Simulation summary

crystal; symmetry; system; theory; remark; energy of substitution [eV]
A15-type V₃Ge; -; ruthenium-on-germanium substitution, 1 in 8; HSE06; -; 0.3
VMo₄; R3̄m; niobium-on-vanadium substitution, 1 in 7; r2SCAN+SOC; doubtful: it includes the strain energy of another functional's geometry; 0.2
Hf2Nb2VC5; R3m; Ti substituting for V, 1 in 4; SCAN+rVV10; doubtful: it includes the strain energy of another functional's geometry; -1.2
Nb₄InC₂P; P6̄m2; chlorine-on-phosphorus substitution, 1 in 4; r²SCAN; -; 1.3